Simulation summary

## ordered HgTe0.8Se0.2 (space group I-4)
r2SCAN+rVV10 results
cell volume per atom: 33.5 A^3/atom

## Ta2MoTc (space group Fm-3m)
r²SCAN results
cell volume per atom: 16.3 A^3/atom

## Ga7Te10 (space group R32), P on Te's site
the study of a defect in DD-RSH-CAM (with r2SCAN+rVV10's lattice and size correction) results
depth of the defect donor level below the conduction band edge (DD-RSH-CAM functional): 1.26 eV
defect acceptor ionization energy EA − EV from DD-RSH-CAM: 0.49 eV
distance of the deepest charge transition level from the closer band edge, calculated with DD-RSH-CAM: 0.49 eV

## ordered Cd0.2Zn0.8Te (space group I-4)
r2SCAN+rVV10 results
ρ: 5.74 g/cm3
energy above the convex hull of competing phases: 4 meV/atom
atomization energy per atom: 2.58 eV atom⁻¹

## NiZnGeO4 (space group P4_122)
HSE06 results
net magnetization: 0.00 μB/atom

## O3-ScNaO2
HSE06 results
formation energy per atom: -2.97 eV atom⁻¹

## Rh7Pt3 (space group C2/m)
r²SCAN results
calculated bandgap energy: 0.00 eV

## TiW2 (space group P-3m1)
r²SCAN results
bulk modulus B0: 239 GPa